First-principles data

| Compound | Space group | System | Theory | Remark | Result |
|---|---|---|---|---|---|
| α-quartz silicon dioxide | - | vacancy–H complex (V_O–H_i), charge +1, C1 symmetry | PBEsol at r2SCAN's lattice | further local modes may be missing | length of the defect's H-Si bond 1.480 Å |
| diamond cubic silicon | - | Bi–H complex (Bi_Si–H_i), charge 0, C3v symmetry | RPBE at r2SCAN's lattice | - | H-Si bond distance at the defect in the 64-site cell with one k-point 1.556 Å |
| 4H-silicon carbide | - | P–H complex (P_C–H_i), 4H polytype, charge 0, Cs symmetry | RPBE at r2SCAN's lattice | - | shortest H–Si bond length at the defect 1.556 Å |
| Si2N2O | Cmc21 | vacancy of O next to interstitial H, charge -1, C1 symmetry | HSE06 at r2SCAN's lattice | - | length of the defect's H-Si bond 1.547 Å |